Calculated properties

cesium sodium chromium fluoride (Cs2NaCrF6) (Fm-3m), (1 1 0) surface, 9.2 Å film by DFT-HSE06 -> electron affinity 1.65 eV
intermetallic Zr2RuGa3 (P63/mmc) by HSE12 -> density of states within about 0.4 eV of the Fermi level 0.476 states/eV per atom
Ga4PAs3 (P3m1), neutral Ga vacancy (V_Ga) (site 4 of 8), 48-atom cell, from the pure elements by DFT-r2SCAN (remark: doubtful) -> formation energy 4.66 eV
intermetallic Mg3In2Ga (0 1 0) (Cmmm), 6.8 Å film by DFT-r2SCAN -> density of states within about 0.2 eV of the Fermi level 0.502 states/eV per atom